| Compound | Space group | System | Theory | Result |
|---|---|---|---|---|
| Ga2AlN3 | I-4m2 | 7.5 GPa | r²SCAN | lowest q = 0 optical phonon frequency ν_opt (minus sign if imaginary) 187.4 cm^-1; average lattice thermal conductivity at 300 K 152.8 W/mK; in-plane (⊥ c) lattice thermal conductivity at 300 K 173.6 W/mK; orientation-averaged phonon thermal conductivity at 300 K for isotopically pure material 171.2 W/mK |
| Ir8PdPt | P4/m | - | AM05 | V/N 14.1 Å3/atom |
| TbY2AuZn2 | P-3m1 | - | GGA-PBEsol | cell parameter a 4.999 Å; cell parameter along the c axis 6.115 Å; mass density 8.337 g/cm³; average distance from each atom to its closest neighbor 2.995 Å |
| Ni2AgGa2 | P-3m1 | on the lattice of Pt2AgGa2 | r²SCAN | lowest q = 0 optical phonon frequency ν_opt (minus sign if imaginary) 83.15 cm^-1 |
| RhIn2 | Cmc21 | +3% uniaxial strain along [001], other dimensions held | HSE | lowest q = 0 optical phonon frequency ν_opt (minus sign if imaginary) 38.08 cm^-1 |
| Sr2MgZnN | P4/mmm | - | MACE-MPA-0 (machine-learned potential) | polycrystalline shear modulus in the Voigt-Reuss-Hill approximation 27.20 GPa; Young's modulus E in the Hill approximation 66.30 GPa; stiffness matrix element C11 70.07 GPa; stiffness matrix element C12 17.13 GPa; stiffness matrix element C13 22.15 GPa; stiffness matrix element C33 95.42 GPa |
| Sc4AuCu3 | P4/mmm | - | HSEsol | V/N 17.4 Å3/atom |
| Ni2Al | Cmc2_1 | - | GGA-PBEsol | N(E) within ~0.2 eV of E_F 0.752 states/eV per atom |
| NiPtAg2O4 | P2/m | -1.5% [010] uniaxial strain | BEEF-vdW | V/N 13.5 Å3/atom |
| InGa3Te2S2 | P3m1 | 1.5 GPa | HSE06+D3(BJ) | computed minimum direct band gap 0.692 eV |
| Ba3HfZr2O9 | P-3m1 | applied [0001]–[11-20] shear of +1.12% | optB88-vdW | computed electronic band gap 3.35 eV |
| CaLa2CSn | P4/mmm | - | r²SCAN | cell parameter a 5.208 Å; cell parameter along the c axis 5.053 Å; mass density 5.436 g/cm³; average distance from each atom to its closest neighbor 2.778 Å; mean separation ⟨d⟩ between calcium and its 2 closest neighbors 2.526 Å |